Computed values

1. Cu_Al substitutional defect at the Σ9 (221)[1-10] symmetric tilt GB in NiAl (CsCl type), replacing aluminum 2.2 Å from the grain-boundary plane, one solute atom for every 0.74 nm²: DFT (r2SCAN) (remark: not checked against measurements) segregation energy from substitutional solution in the NiAl bulk (negative when the solute is bound) 0.00 eV
2. IrSi (Pnma), free-standing 0.55 nm thick (100) film, 6 atomic layers, both faces Si-terminated and cut 1.00 Å above the next Ir layer: DFT (r2SCAN) (remark: this method missed its lab check on elements' work functions) work function 5.20 eV